compound, case, theory, remark, "photon energy of vertical emission on electron capture at charge 0, if radiative [eV]"
m-HfO₂, "substitutional Fe on the Hf site, μ_tot(q = 0) = 4 μB, μ_tot(q = -1) = 5 μB", HISS, the spin is unsure; such values missed their lab check, 4.44